First-principles data

We ran revPBE+D3(BJ) on a two-dimensional (2D) nanosheet of In2SeS (space group P3m1, No. 156) (3 layers) and found that its calculated band gap is 1.02 eV.

When Ba3Ti2SnO9 (space group Cmmm, No. 65) is calculated with PBE+U, the cell volume per atom is 13.8 A^3/atom.

When the GaAl (10-10) surface (space group R-3m, No. 166) (5.0 Å film) is calculated with GGA-PBE, the work function φ is 4.19 eV.

When the (010) surface of CoAl7 (space group C2/m) (5.7 Å film) is calculated with GGA-PBEsol, the mean distance to the closest neighbouring atom is 2.567 Å, the slab thickness between the outermost nuclei is 4.365 Å and the shortest nearest-neighbor distance is 2.404 Å.

When the MnP-type cobalt monoarsenide (010) surface (5.2 Å film) is calculated with GGA-PBE, the mean distance to the closest neighbouring atom is 2.268 Å, the slab thickness between the outermost nuclei is 3.601 Å and the shortest nearest-neighbor distance is 2.245 Å.

We ran GGA-PBE on Hf2AsO2Br (space group P21, No. 4) and found that its mean interatomic distance between bromine and its 3 nearest neighbouring atoms is 2.827 Å.

We ran GGA-PBE on Mg substituting for In (site 2 of 3) in In3Ga2P5 (space group Cm) (1 in 9) and found that its unit-cell parameter a is 7.057 Å, its unit cell dimension b is 4.077 Å, its c lattice constant is 16.88 Å, its average nearest-neighbor distance at the 4-coordinate dopant site is 2.507 Å and its relative change in mean atomic volume is -0.670 %.

When the HfNiSi (110) surface (space group F-43m, No. 216) (4.0 Å film) is calculated with rev-vdW-DF2, the electron affinity is 3.93 eV.